DFT results

With r2SCAN, we obtain for the (11-20) NiPtO₃ surface (space group R-3, rhombohedral) (d_slab = 5.1 Å) (remark: not the ground state) a mean nearest-neighbour (NN) spacing of 1.891 Å, a film thickness measured between the outermost atomic centers of 5.065 Å and a minimum interatomic distance of 1.827 Å.

With HSE06, we obtain for the (010) surface of NaLiZnSe2 (space group C2/m) (8.1 Å film) a theoretical VBM–CBM gap of 2.7 eV.

With rigid-ion Morse (force field), we obtain for the (010) ZnSnO₃ surface (space group Pnc2, orthorhombic) (d_slab = 11.7 Å) a γ_surf of 1.6 J/m².

With r2SCAN, we obtain for the (101) BaY₂O₂ surface (space group I4/mmm, tetragonal) (d_slab = 7.7 Å) a density of states N(E) averaged over approximately E_F ± 0.2 eV of 0.483 states/eV per atom.